Relaxed structures from a DFT study of the reaction O-AlMe2* + H2O → O-AlMe(OH)* + CH4 (co-reactant's ligand exchange; following O-H* + AlMe3 → O-AlMe2* + CH4; the grafted Al is bonded to two O and one OH of the surface) on hydroxylated monoclinic HfO2(001), with 7.6 bridging OH per nm²

They can include metastable forms, forms that only their symmetry keeps from distorting, and reference structures, such as a clean host or a free molecule. Many lattices were held, and may come from another functional. Learned potentials proposed many of the starting structures, and made any amorphous part.

A slab (1 Al, 2 C, 23 H, 32 Hf and 73 O atoms), relaxed in r2SCAN+rVV10 with the first 36 atoms held:
131
Lattice="10.179 0 0 0 10.3684 0 0 0 27.5" pbc="T T F"
H 3.292 1.962 6
H 8.381 1.962 6.001
H 3.289 7.146 6
H 8.379 7.145 6
O 3.831 1.323 6.473
O 8.92 1.323 6.473
O 3.829 6.508 6.472
O 8.919 6.507 6.472
H 0.565 0.193 6.641
H 5.654 0.192 6.641
H 0.564 5.377 6.64
H 5.653 5.374 6.643
O 4.339 3.886 6.775
O 9.429 3.885 6.775
O 4.34 9.069 6.774
O 9.429 9.069 6.774
O 1.188 0.791 7.1
O 6.277 0.791 7.099
O 1.187 5.975 7.099
O 6.276 5.973 7.1
Hf 2.993 4.966 7.691
Hf 8.083 4.966 7.691
Hf 2.994 10.15 7.691
Hf 8.083 10.15 7.691
Hf 5.069 2.405 7.925
Hf 10.159 2.406 7.924
Hf 5.069 7.59 7.924
Hf 10.158 7.59 7.924
O 1.733 3.438 8.218
O 6.823 3.437 8.218
O 1.733 8.621 8.218
O 6.823 8.621 8.218
O 3.591 1.225 9.029
O 8.681 1.225 9.029
O 3.591 6.409 9.028
O 8.681 6.409 9.028
O 4.031 3.884 9.307
O 9.126 3.888 9.304
O 4.03 9.069 9.311
O 9.128 9.073 9.306
O 0.811 1.648 9.837
O 5.901 1.647 9.823
O 0.812 6.834 9.832
O 5.903 6.831 9.824
Hf 2.461 2.777 10.201
Hf 7.553 2.769 10.188
Hf 2.457 7.965 10.203
Hf 7.555 7.955 10.19
Hf 4.692 0.221 10.647
Hf 4.694 5.404 10.645
Hf 9.797 0.212 10.659
Hf 9.794 5.398 10.651
O 1.302 4.263 10.948
O 6.386 4.261 10.922
O 6.392 9.457 10.915
O 1.303 9.451 10.957
O 3.121 1.332 11.605
O 8.224 1.331 11.597
O 3.122 6.518 11.601
O 8.224 6.51 11.59
O 3.619 3.846 11.874
O 8.709 3.84 11.856
O 3.614 9.039 11.884
O 8.708 9.019 11.86
O 5.455 0.909 12.497
O 0.362 6.072 12.533
O 5.446 6.085 12.497
O 0.354 0.887 12.552
Hf 2.069 4.947 12.834
Hf 7.132 4.947 12.79
Hf 7.135 10.133 12.782
Hf 2.073 10.141 12.853
Hf 9.368 2.407 13.249
Hf 4.265 2.385 13.263
Hf 4.262 7.569 13.256
Hf 9.374 7.568 13.253
O 0.873 3.484 13.606
O 5.958 3.482 13.591
O 0.867 8.682 13.615
O 5.957 8.671 13.555
O 7.791 6.447 14.145
O 2.712 1.294 14.19
O 7.793 1.27 14.169
O 2.689 6.474 14.179
O 8.249 3.945 14.411
O 8.263 9.122 14.411
O 3.188 3.954 14.468
O 3.191 9.137 14.505
O 5.004 6.876 15.137
O 5.03 1.694 15.168
O 10.032 6.961 15.248
O 10.028 1.781 15.255
Hf 1.659 2.747 15.519
Hf 6.745 2.745 15.462
Hf 1.65 7.948 15.524
Hf 6.71 7.942 15.452
Hf 8.869 0.186 15.719
Hf 8.783 5.411 15.777
Hf 3.802 0.226 15.921
Hf 3.729 5.436 15.859
O 5.577 4.329 16.218
O 0.411 4.4 16.302
O 5.563 9.428 16.264
O 0.463 9.609 16.305
H 1.122 10.359 16.528
H 1.06 5.108 16.574
O 2.169 1.16 16.66
O 2.18 6.392 16.665
O 7.419 6.501 16.724
O 7.417 1.178 16.759
H 6.167 4.858 16.782
O 2.915 3.763 16.929
O 7.964 3.793 16.948
O 2.944 8.923 17.042
O 7.956 9.087 16.982
H 8.555 3.204 17.425
H 4.242 2.062 17.617
H 8.376 8.453 17.571
Al 6.335 10.324 17.632
O 4.561 6.384 17.817
H 5.519 6.565 17.818
H 4.105 7.25 17.8
H 2.482 9.17 17.85
H 2.724 3.751 17.871
C 4.741 1.218 18.104
H 5.502 1.731 18.718
H 4.038 0.806 18.838
H 6.692 8.471 19.411
C 6.646 9.57 19.432
H 7.611 9.894 19.847
H 5.883 9.84 20.169

A slab (1 Al, 2 C, 23 H, 32 Hf and 73 O atoms), relaxed in r2SCAN+rVV10 with the first 36 atoms held:
131
Lattice="10.179 0 0 0 10.3684 0 0 0 27.5" pbc="T T F"
H 3.292 1.962 6
H 8.381 1.962 6.001
H 3.289 7.146 6
H 8.379 7.145 6
O 3.831 1.323 6.473
O 8.92 1.323 6.473
O 3.829 6.508 6.472
O 8.919 6.507 6.472
H 0.565 0.193 6.641
H 5.654 0.192 6.641
H 0.564 5.377 6.64
H 5.653 5.374 6.643
O 4.339 3.886 6.775
O 9.429 3.885 6.775
O 4.34 9.069 6.774
O 9.429 9.069 6.774
O 1.188 0.791 7.1
O 6.277 0.791 7.099
O 1.187 5.975 7.099
O 6.276 5.973 7.1
Hf 2.993 4.966 7.691
Hf 8.083 4.966 7.691
Hf 2.994 10.15 7.691
Hf 8.083 10.15 7.691
Hf 5.069 2.405 7.925
Hf 10.159 2.406 7.924
Hf 5.069 7.59 7.924
Hf 10.158 7.59 7.924
O 1.733 3.438 8.218
O 6.823 3.437 8.218
O 1.733 8.621 8.218
O 6.823 8.621 8.218
O 3.591 1.225 9.029
O 8.681 1.225 9.029
O 3.591 6.409 9.028
O 8.681 6.409 9.028
O 4.031 3.884 9.307
O 9.125 3.887 9.304
O 4.031 9.07 9.311
O 9.126 9.073 9.308
O 0.81 1.65 9.837
O 5.904 1.642 9.821
O 0.812 6.834 9.831
O 5.904 6.828 9.822
Hf 2.461 2.777 10.2
Hf 7.554 2.768 10.19
Hf 2.458 7.964 10.203
Hf 7.553 7.956 10.191
Hf 4.694 0.221 10.649
Hf 4.693 5.404 10.645
Hf 9.794 5.399 10.649
Hf 9.794 0.214 10.659
O 1.303 4.265 10.944
O 6.381 4.254 10.929
O 6.386 9.449 10.929
O 1.305 9.455 10.95
O 3.124 1.333 11.602
O 8.222 1.332 11.601
O 3.123 6.517 11.598
O 8.224 6.511 11.585
O 3.618 3.847 11.875
O 8.71 3.84 11.856
O 3.617 9.036 11.885
O 8.703 9.026 11.863
O 0.356 0.891 12.546
O 5.458 0.916 12.501
O 0.361 6.075 12.527
O 5.45 6.091 12.498
Hf 2.065 4.949 12.831
Hf 7.133 4.945 12.791
Hf 2.073 10.144 12.844
Hf 7.132 10.13 12.797
Hf 9.368 7.57 13.247
Hf 4.266 2.389 13.264
Hf 9.371 2.406 13.252
Hf 4.271 7.568 13.261
O 0.872 3.484 13.606
O 5.943 3.505 13.617
O 0.867 8.688 13.603
O 5.954 8.675 13.581
O 7.787 6.444 14.135
O 2.718 1.289 14.186
O 7.795 1.272 14.18
O 2.696 6.478 14.172
O 8.245 3.933 14.406
O 8.264 9.117 14.425
O 3.177 3.96 14.467
O 3.193 9.138 14.498
O 5.032 1.701 15.172
O 4.996 6.873 15.173
O 10.043 6.965 15.214
O 10.049 1.77 15.261
Hf 1.669 2.755 15.529
Hf 6.747 2.761 15.478
Hf 1.644 7.945 15.504
Hf 6.715 7.927 15.492
Hf 8.87 0.19 15.726
Hf 8.81 5.408 15.756
Hf 3.821 0.209 15.89
Hf 3.712 5.431 15.867
O 5.552 4.33 16.278
O 0.426 4.39 16.28
O 5.571 9.442 16.289
O 0.481 9.615 16.31
H 1.133 10.349 16.542
H 1.063 5.081 16.616
O 2.139 6.385 16.64
O 2.255 1.195 16.679
O 7.523 6.53 16.707
O 7.429 1.188 16.77
O 7.971 3.803 16.942
H 6.108 4.879 16.861
O 2.86 3.815 17.007
O 2.964 8.909 17.036
O 7.966 9.107 17.004
H 8.554 3.213 17.428
H 4.664 2.217 17.564
H 3.303 3.201 17.603
H 4.094 7.387 17.647
H 8.367 8.444 17.576
Al 6.36 10.324 17.663
O 4.493 6.501 17.821
H 2.502 9.163 17.842
C 4.845 1.305 18.141
H 3.991 6.167 18.576
H 3.925 1.035 18.67
H 5.523 1.644 18.941
H 6.652 8.419 19.382
C 6.628 9.515 19.447
H 7.586 9.81 19.898
H 5.852 9.777 20.175

A slab (1 Al, 2 C, 23 H, 32 Hf and 73 O atoms), relaxed in r2SCAN+rVV10 with the first 36 atoms held:
131
Lattice="10.179 0 0 0 10.3684 0 0 0 27.5" pbc="T T F"
H 3.292 1.962 6
H 8.381 1.962 6.001
H 3.289 7.146 6
H 8.379 7.145 6
O 3.831 1.323 6.473
O 8.92 1.324 6.473
O 3.829 6.508 6.472
O 8.919 6.507 6.472
H 0.565 0.193 6.641
H 5.654 0.192 6.641
H 0.564 5.377 6.64
H 5.653 5.374 6.643
O 4.339 3.886 6.775
O 9.429 3.885 6.775
O 4.34 9.07 6.774
O 9.429 9.07 6.774
O 1.188 0.791 7.1
O 6.277 0.791 7.099
O 1.187 5.975 7.099
O 6.276 5.973 7.1
Hf 2.993 4.966 7.691
Hf 8.083 4.966 7.691
Hf 2.994 10.15 7.691
Hf 8.083 10.15 7.691
Hf 5.069 2.406 7.925
Hf 10.158 2.406 7.924
Hf 5.069 7.59 7.924
Hf 10.158 7.59 7.924
O 1.733 3.438 8.218
O 6.823 3.437 8.218
O 1.733 8.621 8.218
O 6.823 8.621 8.218
O 3.591 1.225 9.029
O 8.681 1.225 9.029
O 3.592 6.409 9.028
O 8.681 6.409 9.028
O 4.031 3.884 9.307
O 9.126 3.888 9.304
O 4.03 9.069 9.311
O 9.128 9.073 9.306
O 0.811 1.648 9.837
O 5.902 1.646 9.822
O 0.812 6.834 9.833
O 5.904 6.831 9.824
Hf 2.461 2.777 10.201
Hf 7.553 2.769 10.188
Hf 2.457 7.965 10.203
Hf 7.555 7.955 10.19
Hf 4.692 0.222 10.647
Hf 4.694 5.404 10.645
Hf 9.797 0.212 10.659
Hf 9.794 5.398 10.651
O 1.302 4.263 10.948
O 6.386 4.262 10.923
O 6.392 9.456 10.916
O 1.303 9.451 10.957
O 3.121 1.333 11.605
O 8.225 1.332 11.597
O 3.121 6.518 11.601
O 8.224 6.51 11.59
O 3.618 3.847 11.874
O 8.709 3.841 11.857
O 3.615 9.04 11.884
O 8.708 9.02 11.86
O 5.456 0.913 12.495
O 0.362 6.073 12.533
O 5.448 6.089 12.495
O 0.354 0.888 12.552
Hf 2.069 4.948 12.835
Hf 7.132 4.948 12.79
Hf 7.135 10.134 12.782
Hf 2.073 10.141 12.854
Hf 9.369 2.408 13.248
Hf 4.264 2.384 13.263
Hf 4.262 7.57 13.257
Hf 9.374 7.568 13.254
O 0.872 3.486 13.608
O 5.954 3.487 13.593
O 0.868 8.681 13.614
O 5.955 8.676 13.558
O 7.789 6.448 14.146
O 2.711 1.294 14.19
O 7.793 1.271 14.167
O 2.69 6.474 14.179
O 8.248 3.945 14.412
O 8.262 9.122 14.413
O 3.189 3.953 14.47
O 3.191 9.137 14.506
O 5.005 6.876 15.137
O 5.031 1.69 15.165
O 10.033 6.96 15.248
O 10.026 1.785 15.256
Hf 1.656 2.749 15.52
Hf 6.744 2.746 15.458
Hf 1.649 7.949 15.524
Hf 6.708 7.947 15.456
Hf 8.87 0.188 15.719
Hf 8.778 5.415 15.779
Hf 3.801 0.227 15.922
Hf 3.729 5.437 15.86
O 5.569 4.319 16.224
O 0.405 4.4 16.306
O 5.562 9.429 16.278
O 0.463 9.609 16.303
H 1.122 10.36 16.523
H 1.055 5.108 16.575
O 2.166 1.16 16.658
O 2.181 6.392 16.666
O 7.426 6.515 16.728
O 7.419 1.186 16.754
H 6.148 4.807 16.832
O 2.909 3.765 16.933
O 7.955 3.799 16.951
O 2.942 8.924 17.044
O 7.954 9.096 16.988
H 8.542 3.207 17.428
H 4.204 2.053 17.616
H 8.375 8.456 17.57
Al 6.337 10.342 17.636
O 4.569 6.39 17.814
H 5.527 6.573 17.803
H 4.111 7.255 17.796
H 2.697 3.774 17.871
H 2.477 9.172 17.85
C 4.736 1.229 18.102
H 5.501 1.77 18.687
H 4.064 0.811 18.859
C 6.681 9.642 19.45
H 6.645 8.543 19.47
H 7.691 9.905 19.793
H 5.985 9.993 20.218

A slab (1 Al, 2 C, 21 H, 32 Hf and 72 O atoms), relaxed in r2SCAN+rVV10 with the first 36 atoms held:
128
Lattice="10.179 0 0 0 10.3684 0 0 0 27.5" pbc="T T F"
H 3.292 1.962 6
H 8.381 1.962 6.001
H 3.289 7.146 6
H 8.379 7.145 6
O 3.831 1.323 6.473
O 8.92 1.324 6.473
O 3.829 6.508 6.472
O 8.919 6.507 6.472
H 0.565 0.193 6.641
H 5.654 0.192 6.641
H 0.564 5.377 6.64
H 5.653 5.374 6.643
O 4.339 3.886 6.775
O 9.429 3.885 6.775
O 4.34 9.07 6.774
O 9.429 9.07 6.774
O 1.188 0.791 7.1
O 6.277 0.791 7.099
O 1.187 5.975 7.099
O 6.276 5.973 7.1
Hf 2.993 4.966 7.691
Hf 8.083 4.966 7.691
Hf 2.994 10.15 7.691
Hf 8.083 10.15 7.691
Hf 5.069 2.406 7.925
Hf 10.158 2.406 7.924
Hf 5.069 7.59 7.924
Hf 10.158 7.59 7.924
O 1.733 3.438 8.218
O 6.823 3.437 8.218
O 1.733 8.621 8.218
O 6.823 8.621 8.218
O 3.591 1.225 9.029
O 8.681 1.225 9.029
O 3.592 6.409 9.028
O 8.681 6.409 9.028
O 4.034 3.886 9.304
O 9.123 3.887 9.304
O 4.031 9.07 9.31
O 9.126 9.073 9.31
O 0.811 1.647 9.839
O 5.903 1.642 9.822
O 0.81 6.834 9.83
O 5.904 6.828 9.825
Hf 2.465 2.773 10.197
Hf 7.552 2.77 10.19
Hf 2.457 7.963 10.202
Hf 7.554 7.955 10.194
Hf 4.696 0.218 10.648
Hf 4.693 5.404 10.648
Hf 9.786 5.401 10.646
Hf 9.798 0.212 10.663
O 1.297 4.263 10.932
O 6.38 4.257 10.934
O 6.391 9.448 10.931
O 1.305 9.45 10.958
O 3.127 1.326 11.601
O 8.221 1.33 11.601
O 3.122 6.518 11.596
O 8.219 6.511 11.588
O 3.616 3.839 11.859
O 8.702 3.842 11.855
O 3.622 9.035 11.883
O 8.712 9.019 11.872
O 5.464 0.91 12.5
O 0.359 6.08 12.52
O 5.444 6.094 12.51
O 0.35 0.887 12.557
Hf 2.054 4.942 12.803
Hf 7.136 4.958 12.797
Hf 7.138 10.127 12.799
Hf 2.074 10.14 12.855
Hf 9.352 2.405 13.249
Hf 4.272 2.376 13.258
Hf 4.267 7.586 13.266
Hf 9.389 7.575 13.266
O 0.846 3.497 13.596
O 5.933 3.519 13.623
O 0.884 8.676 13.622
O 5.961 8.672 13.588
O 7.814 6.454 14.147
O 2.713 1.296 14.18
O 7.774 1.276 14.181
O 2.696 6.46 14.163
O 3.162 3.935 14.414
O 8.239 3.946 14.41
O 8.27 9.121 14.432
O 3.198 9.147 14.49
O 5.021 1.718 15.185
O 5.008 6.877 15.194
O 10.012 1.794 15.253
O 10.096 6.933 15.258
Hf 1.649 2.729 15.499
Hf 6.733 2.774 15.488
Hf 6.717 7.941 15.499
Hf 1.692 7.959 15.544
Hf 8.86 0.198 15.731
Hf 3.741 5.38 15.749
Hf 8.822 5.407 15.769
Hf 3.795 0.233 15.956
O 0.45 4.396 16.327
O 5.583 4.403 16.293
O 5.553 9.426 16.312
O 0.456 9.603 16.269
H 1.103 10.306 16.597
O 2.164 1.185 16.652
H 6.2 5.021 16.741
H 1.098 5.057 16.657
O 2.406 6.45 16.711
O 7.485 6.499 16.707
O 7.405 1.198 16.765
O 2.942 3.758 16.878
O 7.995 3.795 16.937
O 2.863 9.005 17.047
O 7.953 9.103 17.005
H 8.547 3.207 17.458
H 3.382 8.343 17.514
H 4.222 2.066 17.613
H 8.386 8.489 17.607
Al 6.334 10.353 17.66
H 2.82 3.666 17.826
C 4.726 1.235 18.112
H 5.482 1.759 18.72
H 4.024 0.814 18.84
H 6.624 8.565 19.494
C 6.692 9.662 19.471
H 7.713 9.901 19.799
H 6.017 10.038 20.245

A slab (1 Al, 1 C, 19 H, 32 Hf and 73 O atoms), relaxed in r2SCAN+rVV10 with the first 36 atoms held:
126
Lattice="10.179 0 0 0 10.3684 0 0 0 27.5" pbc="T T F"
H 3.292 1.962 6
H 8.381 1.962 6.001
H 3.289 7.146 6
H 8.379 7.145 6
O 3.831 1.323 6.473
O 8.92 1.323 6.473
O 3.829 6.508 6.472
O 8.919 6.507 6.472
H 0.565 0.193 6.641
H 5.654 0.192 6.641
H 0.564 5.377 6.64
H 5.653 5.374 6.643
O 4.339 3.886 6.775
O 9.429 3.885 6.775
O 4.34 9.069 6.774
O 9.429 9.069 6.774
O 1.188 0.791 7.1
O 6.277 0.791 7.099
O 1.187 5.975 7.099
O 6.276 5.973 7.1
Hf 2.993 4.966 7.691
Hf 8.083 4.966 7.691
Hf 2.994 10.15 7.691
Hf 8.083 10.15 7.691
Hf 5.069 2.405 7.925
Hf 10.159 2.406 7.924
Hf 5.069 7.59 7.924
Hf 10.158 7.59 7.924
O 1.733 3.438 8.218
O 6.823 3.437 8.218
O 1.733 8.621 8.218
O 6.823 8.621 8.218
O 3.591 1.225 9.029
O 8.681 1.225 9.029
O 3.591 6.409 9.028
O 8.681 6.409 9.028
O 4.034 3.885 9.303
O 9.122 3.887 9.305
O 4.031 9.07 9.31
O 9.124 9.073 9.314
O 0.812 1.645 9.837
O 5.904 1.64 9.821
O 0.812 6.832 9.827
O 5.905 6.827 9.822
Hf 2.465 2.774 10.196
Hf 7.551 2.77 10.191
Hf 2.457 7.963 10.201
Hf 7.552 7.956 10.195
Hf 4.696 0.218 10.647
Hf 4.694 5.404 10.647
Hf 9.785 5.404 10.645
Hf 9.796 0.215 10.664
O 1.293 4.261 10.934
O 6.38 4.255 10.936
O 6.389 9.447 10.936
O 1.303 9.448 10.959
O 3.128 1.327 11.6
O 8.22 1.331 11.601
O 3.122 6.518 11.595
O 8.219 6.514 11.588
O 3.614 3.841 11.855
O 8.702 3.845 11.858
O 3.623 9.033 11.881
O 8.708 9.024 11.882
O 5.466 0.915 12.497
O 0.36 6.087 12.516
O 5.448 6.099 12.505
O 0.353 0.894 12.553
Hf 2.052 4.945 12.802
Hf 7.137 4.961 12.797
Hf 7.135 10.127 12.804
Hf 2.074 10.139 12.851
Hf 4.269 2.379 13.256
Hf 9.357 2.407 13.251
Hf 4.266 7.582 13.266
Hf 9.387 7.576 13.268
O 0.84 3.506 13.605
O 5.927 3.533 13.628
O 0.874 8.688 13.624
O 5.961 8.672 13.594
O 2.709 1.295 14.181
O 7.779 1.276 14.182
O 2.696 6.461 14.162
O 7.816 6.451 14.151
O 3.154 3.941 14.404
O 8.238 3.946 14.416
O 3.195 9.134 14.478
O 8.27 9.117 14.458
O 5.023 1.723 15.166
O 5.017 6.86 15.199
O 10.102 6.934 15.249
O 10.02 1.79 15.257
Hf 1.654 2.746 15.514
Hf 6.731 2.78 15.484
Hf 6.71 7.945 15.508
Hf 1.695 7.954 15.536
Hf 8.862 0.208 15.736
Hf 3.732 5.371 15.763
Hf 8.83 5.416 15.77
Hf 3.782 0.242 15.937
O 0.47 4.398 16.326
O 5.561 4.373 16.327
O 5.572 9.438 16.316
O 0.45 9.599 16.282
H 1.092 10.285 16.631
O 2.193 1.214 16.67
O 2.405 6.454 16.706
O 7.525 6.536 16.717
O 7.409 1.223 16.763
H 6.173 4.944 16.831
H 1.097 5.016 16.76
O 2.943 3.769 16.944
O 7.988 3.817 16.942
O 2.859 9.01 17.04
O 7.929 9.151 17.072
H 3.531 3.131 17.368
H 8.532 3.229 17.471
H 3.385 8.34 17.487
H 8.377 8.512 17.636
Al 6.38 0.001 17.661
O 4.788 1 17.726
H 4.296 0.975 18.551
C 6.583 9.942 19.567
H 5.986 9.059 19.836
H 7.611 9.712 19.869
H 6.238 0.383 20.221

A slab (1 Al, 1 C, 19 H, 32 Hf and 73 O atoms), relaxed in r2SCAN+rVV10 with the first 36 atoms held:
126
Lattice="10.179 0 0 0 10.3684 0 0 0 27.5" pbc="T T F"
H 3.292 1.962 6
H 8.381 1.962 6.001
H 3.289 7.146 6
H 8.379 7.145 6
O 3.831 1.323 6.473
O 8.92 1.323 6.473
O 3.829 6.508 6.472
O 8.919 6.507 6.472
H 0.565 0.193 6.641
H 5.654 0.192 6.641
H 0.564 5.377 6.64
H 5.653 5.374 6.643
O 4.339 3.886 6.775
O 9.429 3.885 6.775
O 4.34 9.069 6.774
O 9.429 9.069 6.774
O 1.188 0.791 7.1
O 6.277 0.791 7.099
O 1.187 5.975 7.099
O 6.276 5.973 7.1
Hf 2.993 4.966 7.691
Hf 8.083 4.966 7.691
Hf 2.994 10.15 7.691
Hf 8.083 10.15 7.691
Hf 5.069 2.405 7.925
Hf 10.159 2.406 7.924
Hf 5.069 7.59 7.924
Hf 10.158 7.59 7.924
O 1.733 3.438 8.218
O 6.823 3.437 8.218
O 1.733 8.621 8.218
O 6.823 8.621 8.218
O 3.591 1.225 9.029
O 8.681 1.225 9.029
O 3.591 6.409 9.028
O 8.681 6.409 9.028
O 4.033 3.886 9.304
O 9.123 3.887 9.303
O 4.031 9.069 9.309
O 9.125 9.073 9.312
O 0.812 1.646 9.839
O 5.904 1.642 9.821
O 0.811 6.834 9.828
O 5.904 6.829 9.824
Hf 2.466 2.773 10.197
Hf 7.551 2.77 10.19
Hf 2.457 7.964 10.201
Hf 7.553 7.955 10.194
Hf 4.696 0.217 10.647
Hf 4.692 5.405 10.648
Hf 9.785 5.402 10.645
Hf 9.797 0.213 10.664
O 1.295 4.262 10.932
O 6.38 4.258 10.933
O 6.39 9.446 10.933
O 1.303 9.448 10.96
O 3.127 1.325 11.602
O 8.221 1.331 11.6
O 3.121 6.519 11.596
O 8.22 6.513 11.588
O 3.614 3.84 11.86
O 8.703 3.844 11.855
O 3.623 9.036 11.879
O 8.709 9.021 11.879
O 5.467 0.91 12.494
O 0.361 6.082 12.517
O 5.444 6.097 12.51
O 0.35 0.889 12.557
Hf 2.053 4.942 12.802
Hf 7.135 4.959 12.796
Hf 7.138 10.128 12.801
Hf 2.073 10.138 12.856
Hf 9.356 2.409 13.248
Hf 4.27 2.37 13.258
Hf 4.267 7.591 13.265
Hf 9.384 7.572 13.267
O 0.847 3.502 13.601
O 5.93 3.522 13.616
O 0.876 8.677 13.621
O 5.96 8.677 13.595
O 7.811 6.45 14.149
O 2.703 1.296 14.187
O 7.781 1.275 14.178
O 2.699 6.457 14.16
O 3.166 3.93 14.422
O 8.236 3.944 14.41
O 3.194 9.137 14.479
O 8.27 9.117 14.451
O 5.02 1.718 15.16
O 5.005 6.886 15.201
O 10.018 1.799 15.257
O 10.098 6.925 15.252
Hf 1.655 2.736 15.509
Hf 6.724 2.776 15.48
Hf 1.693 7.949 15.531
Hf 6.709 7.953 15.51
Hf 8.865 0.208 15.73
Hf 3.742 5.379 15.746
Hf 8.817 5.41 15.77
Hf 3.779 0.243 15.966
O 0.453 4.402 16.334
O 5.587 4.406 16.288
O 5.58 9.436 16.338
O 0.452 9.597 16.267
H 1.098 5.089 16.624
H 1.096 10.289 16.614
O 2.169 1.203 16.676
O 2.39 6.428 16.706
O 7.501 6.524 16.716
O 7.418 1.221 16.76
H 6.199 5.009 16.758
O 2.962 3.758 16.905
O 7.987 3.808 16.941
O 2.846 8.985 17.024
O 7.947 9.139 17.058
H 8.546 3.207 17.44
H 3.368 8.351 17.525
H 8.406 8.512 17.627
O 4.782 0.877 17.747
Al 6.405 10.364 17.681
H 2.671 3.841 17.817
H 4.419 1.504 18.373
C 6.762 9.977 19.572
H 6.461 8.951 19.823
H 7.826 10.049 19.828
H 6.221 0.262 20.265

A slab (1 Al, 1 C, 19 H, 32 Hf and 73 O atoms), relaxed in r2SCAN+rVV10 with the first 36 atoms held:
126
Lattice="10.179 0 0 0 10.3684 0 0 0 27.5" pbc="T T F"
H 3.292 1.962 6
H 8.381 1.962 6.001
H 3.289 7.146 6
H 8.379 7.145 6
O 3.831 1.323 6.473
O 8.92 1.323 6.473
O 3.829 6.508 6.472
O 8.919 6.507 6.472
H 0.565 0.193 6.641
H 5.654 0.192 6.641
H 0.564 5.377 6.64
H 5.653 5.374 6.643
O 4.339 3.886 6.775
O 9.429 3.885 6.775
O 4.34 9.069 6.774
O 9.429 9.069 6.774
O 1.188 0.791 7.1
O 6.277 0.791 7.099
O 1.187 5.975 7.099
O 6.276 5.973 7.1
Hf 2.993 4.966 7.691
Hf 8.083 4.966 7.691
Hf 2.994 10.15 7.691
Hf 8.083 10.15 7.691
Hf 5.069 2.405 7.925
Hf 10.159 2.406 7.924
Hf 5.069 7.59 7.924
Hf 10.158 7.59 7.924
O 1.733 3.438 8.218
O 6.823 3.437 8.218
O 1.733 8.621 8.218
O 6.823 8.621 8.218
O 3.591 1.225 9.029
O 8.681 1.225 9.029
O 3.591 6.409 9.028
O 8.681 6.409 9.028
O 4.034 3.885 9.302
O 9.122 3.887 9.304
O 4.031 9.07 9.31
O 9.125 9.073 9.313
O 0.812 1.646 9.838
O 5.904 1.641 9.822
O 0.812 6.833 9.828
O 5.905 6.828 9.823
Hf 2.466 2.773 10.196
Hf 7.552 2.769 10.191
Hf 2.458 7.963 10.201
Hf 7.553 7.955 10.195
Hf 4.696 0.217 10.648
Hf 4.694 5.403 10.647
Hf 9.785 5.402 10.645
Hf 9.796 0.214 10.664
O 1.294 4.261 10.932
O 6.381 4.255 10.935
O 6.39 9.447 10.935
O 1.303 9.448 10.959
O 3.128 1.325 11.601
O 8.22 1.33 11.602
O 3.123 6.517 11.596
O 8.219 6.513 11.588
O 3.615 3.839 11.853
O 8.703 3.843 11.856
O 3.623 9.032 11.879
O 8.709 9.022 11.879
O 5.465 0.911 12.501
O 0.359 6.084 12.518
O 5.447 6.095 12.506
O 0.352 0.89 12.555
Hf 2.053 4.944 12.802
Hf 7.138 4.96 12.797
Hf 7.136 10.126 12.804
Hf 2.074 10.138 12.851
Hf 4.27 2.378 13.257
Hf 9.358 2.407 13.251
Hf 4.266 7.582 13.266
Hf 9.388 7.575 13.267
O 0.843 3.503 13.604
O 5.93 3.529 13.627
O 0.876 8.683 13.622
O 5.962 8.668 13.592
O 7.817 6.45 14.15
O 2.711 1.294 14.182
O 7.78 1.275 14.182
O 2.696 6.46 14.162
O 3.156 3.941 14.402
O 8.241 3.946 14.413
O 3.196 9.133 14.477
O 8.271 9.118 14.451
O 5.022 1.726 15.172
O 5.014 6.862 15.199
O 10.021 1.793 15.26
O 10.1 6.935 15.252
Hf 1.656 2.745 15.515
Hf 6.733 2.779 15.486
Hf 6.712 7.94 15.505
Hf 1.695 7.951 15.535
Hf 8.864 0.206 15.733
Hf 3.733 5.369 15.763
Hf 8.832 5.412 15.77
Hf 3.783 0.239 15.937
O 0.474 4.4 16.326
O 5.568 4.379 16.323
O 5.575 9.435 16.311
O 0.454 9.599 16.279
H 1.096 10.288 16.626
O 2.195 1.212 16.671
H 1.102 5.027 16.749
O 2.402 6.447 16.706
O 7.516 6.523 16.715
O 7.412 1.219 16.763
H 6.181 4.969 16.807
O 2.951 3.764 16.941
O 7.996 3.81 16.94
O 2.861 9.004 17.037
O 7.938 9.139 17.058
H 3.54 3.127 17.365
H 8.547 3.216 17.456
H 3.386 8.333 17.484
H 8.387 8.507 17.628
O 4.79 0.986 17.735
Al 6.382 10.363 17.657
H 4.299 0.957 18.56
C 6.658 9.89 19.543
H 6.428 8.83 19.719
H 7.703 10.023 19.85
H 6.05 0.093 20.253
